Calculations on the (010) surface of Ag2HgSiS3Te [Cm] (11.9 Å film) with r2SCAN meta-GGA yield a surface energy σ of 0.27 J/m^2. Calculations on Rh substituting for In in hexagonal InGaO3 [P63/mmc] (1 in 6) with r2SCAN meta-GGA yield a theoretical maximum gap around the Fermi energy of 1.069 eV and a theoretical energy of the lowest unoccupied state relative to the highest occupied state of 1.069 eV. In experiments on undoped InGaO3 (β-Ga2O3 type, C2/m), the band gap is 3.3 eV (approximate). With PET-OMat-S+D3(BJ) (machine-learned potential), we obtain for Pt2RbS3 [#166] a C44 of 10.60 GPa, a highest Gamma-point phonon wavenumber of the calculated cell of 344.8 cm⁻¹, a Poisson's ratio (Hill) of 0.285, a polycrystalline longitudinal sound velocity of 2.994 km/s, a shear sound speed (polycrystalline) of 1.642 km/s and a θD from elastic constants of 190.1 K. Calculations on a neutral In-on-Ge antisite (site 3 of 3) in Ba2InGa3Ge4 [P-4m2] (30-atom cell) with r2SCAN meta-GGA yield a mean outward relaxation of the nearest neighbours around the defect of 0.063 Å and a maximum host-atom displacement of 0.092 Å. With HISS, we obtain for a slab cut parallel to the (111) plane of Pt (around 9 Å in thickness) a density of states within about 0.2 eV of the Fermi energy of 1.067 states/eV per atom. Calculations on NbTaO5 [#8] with HSE06 hybrid DFT yield a θD from elastic constants of 300.9 K. Calculations on the (001) surface plane of In2PdZr [#63] (slab thickness = 10.4 Å) with optB88-vdW (remark: doubtful: it includes the strain energy of another functional's geometry) yield a surface energy σ of 1.38 J/m^2. Calculations on a Sc_La center in Fe2LaCaO6 [#31] (1/4 substitution) with r2SCAN meta-GGA yield a substitutional energy of 1.24 eV.